individual antimony atom adsorbed on Si(111) whose outermost atoms are each terminated by one fluorine atom by r2SCAN+rVV10 (remark: not checked against measurements; an idealized termination; one such structure, met by chance) -> ΔE_ads relative to the free atom, after incorporation into or rearrangement of the surface -0.87 eV